Computed values

crystal	symmetry	system	method	remark	result
a-Al2O3 (7.2 OH/nm²)	-	reaction C4H10O3P* + H2 → BuPO3H2 + H* at a full inhibitor layer of butylphosphonic acid (bound by BuPO3H2 + OH* → PC4H10O3* + H2O; 5.4 per nm²), 1.11 nm² supercell, gas pressure 10 Pa	transition-state theory on r²SCAN+rVV10	this method missed its lab check on layers' densities and losses; a higher saddle may lie on the way; one patch of a glass that a learned potential made; the reference surface relaxed to a lower form; the slab has a lower form	Arrhenius activation energy of the reaction from the adsorbed state at 250 °C 1.86 eV; log10 of the pre-exponential factor for the reaction from the adsorbed state in s⁻¹ at 250 °C 10.5; log k (base 10, k in s⁻¹) for the surface reaction from the adsorbed state at 250 °C -7.5; log10(k_rev/s⁻¹) at 250 °C 11.6; log10 of the reaction probability per impingement at T = 250 °C -20.7
bare surface of amorphous InGaZnO4	-	reaction AlMe3 → AlMe2* + Me* (dissociative adsorption), 1.16 nm² supercell	r²SCAN+rVV10	one patch of a glass that a learned potential made	E_HOMO (slab, vs. vacuum, before reaction) -7.24 eV; slab LUMO energy relative to vacuum before the reaction step -5.32 eV; change in the cell's outward dipole (with the products adsorbed, from the surface before the step) 0.13 e Å
unsupported 7-cation-layer Hf0.5Zr0.5O2 (100) slab cleaved from the monoclinic P21/c phase	-	plane-by-plane Hf/Zr ordering, uncovered surfaces	one-shot HSE06 on r²SCAN+rVV10 orbitals and geometries	not checked against measurements; the k-mesh can miss a band edge	bulk-based electron affinity of the surface with the higher vacuum level 3.11 eV; electron affinity from the bulk CBM at the surface with the lower vacuum level 2.88 eV
P-4m2 phase of Si3Ge in which antimony substitutes for 4.17% of the silicon atoms (1.5×10²¹ dopants per cm³)	-	ordered alloy, periodic array of neutral dopants, site beside 2 Si and 2 Ge, at the undoped r2SCAN lattice, site symmetry mm2, no spin-orbit coupling	r2SCAN meta-GGA	not checked against measurements; another form is close in energy, and other methods may prefer it	valence-band shift ΔE_v relative to the undoped crystal, aligned at the host cores -0.080 eV; spectral weight retained by the valence band edge 97 %; proportion of the VBM wavefunction residing on Sb 6.0 %; doping-induced conduction band edge shift (aligned at the host cores) -0.092 eV; spectral weight retained by the conduction band edge 96 %; CBM weight on Sb 4.8 %
delta-AuSn	P63/mmc	r2SCAN structure	DFT (PBEsol)	-	product of bulk resistivity and electron mean free path for current along a, with constant mean free path 10.5 ×10⁻¹⁶ Ω m²; ρ₀λ product along c (constant mean free path approximation) 12.4 ×10⁻¹⁶ Ω m²; ρ·λ (constant-MFP model, with ρ taken as 3/Tr σ) 11.1 ×10⁻¹⁶ Ω m²
Al substituting for Ga at the 180° domain wall on (10-10) in wurtzite GaN	-	inversion domain boundary of zigzag IDB* type, charge state 0, wall area per defect 99 Å², wall advancing as a flat plane	r²SCAN+rVV10	not checked against measurements	activation energy of the single wall step that crosses the defect, taken in the easier direction 3.519 eV; energy barrier for the domain wall to step through the defect in the harder direction 3.541 eV; overall barrier to wall passage through the defect, lower-barrier direction 3.519 eV; largest overall uphill energy for the domain wall to get past the defect, harder of the two directions 3.541 eV; domain-wall motion barrier without the defect, for the same wall area 3.439 eV
gas-phase reaction [Cu(iPr-amd)]2 → 2 Cu(iPr-amd)	-	iPr-amd: N,N'-diisopropylacetamidinato	a collision-limit estimate on r²SCAN-D4//PBE0-D3(BJ)	not checked against measurements; the functionals disagree widely	upper limit of log10 k∞ (k∞ in s⁻¹) at 200 °C -28.2; upper limit of log10 k∞ (k∞ in s⁻¹) at 300 °C -19.4; upper limit of log10 k∞ (k∞ in s⁻¹) at 400 °C -13.3
formation of surface-bound Al(Me-amd) and CH3CH(CH2)CH3 species from adsorbed Al(CH3CH(CH2)CH3)(Me-amd) on the Al/Co-terminated CoAl(110) facet	-	Me-amd: N,N'-dimethylacetamidinate	harmonic transition-state theory on optB88-vdW//rev-vdW-DF2	the same calculation in rev-vdW-DF2 missed its lab check on barriers	log10(k_f/s⁻¹) at 200 °C 10.6; log10(k_f/s⁻¹) at 300 °C 11.2; log10(k_f/s⁻¹) at 400 °C 11.7; log10 of the reverse rate constant in s⁻¹ at 300 °C, per site at unit coverages 8.9
yttrium aluminum garnet (Y3Al5O12)	-	W_{Al}, Wyckoff 16a site, 6-fold coordinated by O, mean neighbour distance 1.92 Å	DD-RSH-CAM	-	upper limit of the stable charge-state range 3 e
bixbyite In2O3	-	Ni_{In}, charge 0, spin 1/2, on the In site with 6 O at a mean 2.18 Å, about Ci symmetry, nucleus: In with 6 O at 2.11 to 2.25 Å, 3.79 Å from the atom with the most spin, mean of 2 alike	DD-PBE0 on HSE06 geometries	-	C_Q(¹¹⁵In) -138 MHz; site spin magnetisation (Voronoi-cell integration) 0.001 electrons
elementary step Al(CH3)2F* + * → Al(CH3)2* + F* on Rh(111)	-	-	optB88-vdW//rev-vdW-DF2	this method puts whole depositions too far uphill	reaction energy relative to isolated adsorbed species, without coadsorbate interactions 1.35 eV
the gas-phase dissociation W(CO)2(N2) → W(CO)(N2) + CO	-	-	ωB97M-V//ωB97X-D3(BJ)	not checked against measurements; a ground state's spin is unsure	bond strength (BDE, 0 K) 2.48 eV
CH3N adsorbed on Al-terminated Al3Ti(110)	-	-	r²SCAN+rVV10//rev-vdW-DF2	the same calculation in rev-vdW-DF2 missed its lab check	formation energy relative to CH4(g), NH3(g) and H2(g) 0.00 eV
gas-phase reaction Ru(cyclo[CHCHCHCHN])(EtCp) + Si(OH)4 → Ru(OSi(OH)3)(EtCp) + cyclo[CHCHCHCHNH]	-	second reactant: a molecular model of a silanol, in a model with no Si-H; surface modeled: silica	PBE0-D3(BJ)//ωB97X-D3(BJ)	not checked against measurements; the new group bends back onto the metal, which a surface may not allow	reaction enthalpy ΔH_r (298 K) 130.6 kJ mol⁻¹
gas-phase dissociative ionization e⁻ + ZnEt2(thf) → ZnEt2 + THF⁺ + 2 e⁻	-	thf: tetrahydrofuran	B2GP-PLYP-D3(BJ)//ωB97X-D3(BJ)	not checked against measurements	thermochemical threshold at 0 K 9.67 eV
Ga2O3 in the amorphous state	-	Ga atom (neighbours O at 1.78, 1.88 and 1.93 Å; nearest metal Ga at 2.97 Å; 1.7 Å from the defect) with the most spin in its sphere at an O vacancy (charge +1; the missing O was bonded to 4 Ga; nearest metals Ga at 1.7 Å, Ga at 2.1 Å, Ga at 2.2 Å, Ga at 2.3 Å and Ga at 3.3 Å)	r2SCAN meta-GGA	not checked against measurements; a learned potential made the glass; this method's Ga and In couplings were 30 to 70% too small in two measured radicals; the isotropic part lacks core polarization; this form is never the stable one in HSE06	isotropic hyperfine parameter for ⁶⁹Ga 2652 MHz; principal value of A(⁶⁹Ga) with the smallest magnitude 2573 MHz; intermediate-magnitude principal value of the ⁶⁹Ga hyperfine tensor 2575 MHz; principal ⁶⁹Ga hyperfine coupling constant of largest magnitude 2807 MHz
the gas-phase dissociation CHF2CF2CH2F → CHF2CF2CHF + H	-	parent molecule: 1,1,2,2,3-pentafluoropropane	PBE0-D3(BJ)//ωB97X-D3(BJ)	not checked against measurements	bond strength (BDE, 0 K) 4.10 eV
one Ir atom on free-standing single-layer 1H-MoS2 with 2 S vacancies at nearest separation across the two faces, at +6% (tensile) biaxial strain	-	-	RPBE on r²SCAN+rVV10 geometries	not checked against measurements; assumes that the spin changes freely	out-of-plane migration barrier through the layer from the landing site 0.41 eV
the gas-phase dissociative electron attachment e⁻ + Mn(EtCp) → Mn + EtCp⁻	-	-	CCSD(T)//ωB97X-D3(BJ)	not checked against measurements	thermochemical threshold at 0 K 0.77 eV
bare Co(0001)	-	reaction [C6H5N]H* + CoCp2 → [C6H5N]Co(C5H5)* + CpH (CoCp2 = bis(cyclopentadienyl)cobalt) at a full inhibitor layer of aniline (bound by aniline → C6H6N* + ½ H2; 2.0 per nm²), 1.47 nm² cell	rev-vdW-DF2//r²SCAN+rVV10	not checked against measurements; a spectator ligand has slipped on or left its metal; its electronic state is in doubt	activation barrier from the adsorbed state 1.74 eV
layer of O* adatoms on Si-terminated TiSi(210) (axis convention b < c < a)	-	surface cell area 0.97 nm²	rev-vdW-DF2	not checked against measurements	E_f per adsorbate at 1.0 nm⁻² (average, referenced to O2(g)) -4.04 eV; E_f per adsorbate at 4.1 nm⁻² (average, referenced to O2(g)) -4.01 eV; E_f per adsorbate at 6.2 nm⁻² (average, referenced to O2(g)) -3.94 eV; E_f per adsorbate at 8.2 nm⁻² (average, referenced to O2(g)) -3.87 eV
formation of a rearranged As(SiH3)⁺ ion via e⁻ + AsH(SiH3) → As(SiH3)⁺ + H + 2e⁻ in the gas phase	-	-	CCSD(T)//ωB97X-D3(BJ)	not checked against measurements	thermochemical threshold at 0 K 11.26 eV
the aqueous cleavage of the Si-C bond of SiF3-CH3 (a cluster model of a low-k organosilicate) by HF	-	4 further explicit waters, etchant at 1 mol/L, associative path	ωB97M-V/SMD//B3LYP-D4	this method missed its lab check	ΔE_el(separated reactants → reactant complex) -17.8 kJ mol⁻¹; ΔE_elec of TS1 (Si–F formation, H transfer) vs. separated reactants -12.8 kJ mol⁻¹; relative electronic energy of the adduct intermediate (separated reactants set to zero) -42.2 kJ mol⁻¹; electronic energy of the second transition state relative to the separated reactants (Si-O forms, Si-C breaks and 2 H transfers) 86.3 kJ/mol; ΔE_elec of the product complex vs. separated reactants -135.3 kJ mol⁻¹
hydrogenated amorphous silicon-carbon alloy (a-SiC:H) with 42 at.% H (model composition Si40C44H60)	-	reaction Si-CH3 + NH3 → Si-NH2 + CH4 of one molecule with one Si-CH3 bond, at a representative 1.88 Å Si–C bond, with the attacked Si coordinated by 4 C, and the leaving C by 3 H and 1 Si at 106°, 108° and 120° to that bond	r²SCAN+rVV10	not checked against measurements; the glass is a bond-switching model	relative energy ΔE of the reactant complex (free gas + empty glass = 0) -0.04 eV
gas-phase reaction [InH2(NEt2)]2 → 2 InH2(NEt2)	-	-	a collision-limit estimate on ωB97M-V//PBE0-D3(BJ)	not checked against measurements	upper limit of log10 k∞ (k∞ in s⁻¹) at 200 °C -1.7; upper limit of log10 k∞ (k∞ in s⁻¹) at 300 °C 2.3; upper limit of log10 k∞ (k∞ in s⁻¹) at 400 °C 5.0
MoSi2-type Hf2Cu	-	r2SCAN lattice parameters and atomic positions	r²SCAN + spin-orbit coupling	-	areal ballistic conductance for transport normal to the (001) plane 0.293 ×10¹⁵ S/m²; areal ballistic conductance for transport normal to the (100) plane 0.428 ×10¹⁵ S/m²; areal ballistic conductance for transport normal to the (110) plane 0.419 ×10¹⁵ S/m²; areal ballistic conductance for transport normal to the (101) plane 0.417 ×10¹⁵ S/m²; areal ballistic conductance for transport normal to the (111) plane 0.417 ×10¹⁵ S/m²
(101) face of α-cristobalite (SiO2) bearing 4.9 single silanols (≡Si–OH) per square nanometre	-	reaction O-H* + SiMe3(NHSiMe3) → O-SiMe2(NHSiMe3)* + CH4 (first ligand exchange), 1.63 nm² supercell	RPBE//r²SCAN+rVV10	not checked against measurements	E_ads before reaction (negative = bound) 0.26 eV; reaction energy from separated reactants to separated products -1.28 eV; ΔE_rxn from separated reactants to products still adsorbed on the surface -1.16 eV; energy required to desorb the gaseous product -0.12 eV
Si–Br bond-breaking reaction of SiH2(SiH3)–Br, a cluster model for Si following halogen-based etching, with HF2⁻(aq)	-	3 extra explicit H2O, [etchant] = 1 M, associative pathway	ωB97M-V/C-PCM//B3LYP-D4	this method missed its lab check; the change with temperature is unreliable; rough, as its top isn't a saddle	decadic logarithm of the Eyring–Polanyi rate per bond in s⁻¹ at 80 °C with etchant at 1 mol dm⁻³ 6.3
MoF6 adsorbed on the Mo(110) surface precovered with 23.2 × 10^14 B atoms/cm²	-	surface cell area 1.12 nm²	rev-vdW-DF2	this method missed its lab check on clean surfaces	adsorption energy, with more negative values meaning stronger binding -0.39 eV
Ti2N	P4_2/mnm, No. 136	Ag_{i} diffusion	PBEsol on r²SCAN geometries	not checked against measurements	migration energy along [001] 0.47 eV; 3D migration barrier 2.55 eV; solution energy at the highest saddle point, relative to bulk Ag 5.78 eV
Si dangling bond (backed by three C) with N in place of the Si near the interface of Al2O3 on 4H-SiC(0001)	-	0.9 Å into the 4H-SiC from its (0001) silicon-face interface with Al2O3 (interface 1)	HSE06 hybrid DFT	one site in one model; this method missed its lab check	a_iso (14N, atom with the most spin, q = +1) 50.6 MHz
chlorine-terminated Si(001)-2×1 surface	-	neutral Sn atom on Si's site, 2.36 nm² surface cell	HSE06-D3(BJ)//r²SCAN+rVV10	r2SCAN+rVV10 missed its lab check	surface-layer segregation energy, referenced to the ninth layer, negative if favourable -0.05 eV; segregation energy from layer 9 to layer 2, negative if favorable -0.09 eV; E_seg(9→3), inter-row site, negative = favourable -0.22 eV; E(layer 3, under a dimer row) − E(layer 9) 0.07 eV; segregation energy from the ninth to the fourth atomic layer (between the dimer rows), negative if favourable -0.19 eV; segregation energy to the 4th atomic layer from the 9th, under a dimer row (negative = energetically favored) 0.14 eV